the reaction RhCl(CO)* → RhCl* + CO* on Rh(111) by optB88-vdW//rev-vdW-DF2 (remark: the same calculation in rev-vdW-DF2 missed its lab check; an earlier saddle may be higher) -> reaction barrier measured from the adsorbed reactant 0.53 eV
CH3NH2(ads) → CH3(ads) + NH2(ads) on Ru(10-11) by rev-vdW-DF2 (remark: this method missed its lab check) -> reaction barrier measured from the adsorbed reactant 1.63 eV, transition-state energy relative to the gas-phase reactant 0.21 eV
the reaction CH2NH* → CH2N* + H* on Mo(111) by r²SCAN+rVV10//rev-vdW-DF2 (remark: the same calculation in rev-vdW-DF2 missed its lab check) -> reaction barrier measured from the adsorbed reactant 1.16 eV, transition-state energy relative to the gas-phase reactant -1.46 eV
the reaction Ti(HBr)(NH2)Br* → Ti(NH2)Br* + HBr* on N/Ti-terminated TiN(100) by r²SCAN+rVV10//rev-vdW-DF2 (remark: the same calculation in rev-vdW-DF2 missed its lab check; freeing the products takes more than this barrier; a reactant or product has no intact minimum) -> reaction barrier measured from the adsorbed reactant 0.11 eV